Calculated properties

We ran a mean-field microkinetic model on optB88-vdW//rev-vdW-DF2 (worse than guessing on published processes) on RuSi thermal ALD (RuF5/purge/SiHCl3/purge/H2/purge) on RuSi(110) (CsCl-type, Ru/Si-terminated) (doses: 10 Pa for 2 s then 100 Pa for 10 s then 100 Pa for 10 s, with 5 s purges) (remark: this model missed its lab check; some by-products' volatility is assumed; saturation is unsure, as dense layers rebuild the surface; a dose's limit may be the assumed depth at some temperatures) and found that its upper bound of the ALD temperature window, 50–400 °C scan is 350 °C.
When Si at the coincidence interface of Cu(111) with Ta-terminated WC-type TaN(0001) (substituting on the most compressed Cu site, one solute atom per 0.66 nm², matched at 4:3 surface cells, rotated by 30°, TaN strained by -0.6% and -0.6%) is calculated with DFT (r2SCAN) (remark: not checked against measurements; an idealized interface, with no sites tried inside the TaN), the impurity segregation energy with respect to the substitutional position in bulk Cu (negative = attractive) is -0.05 eV.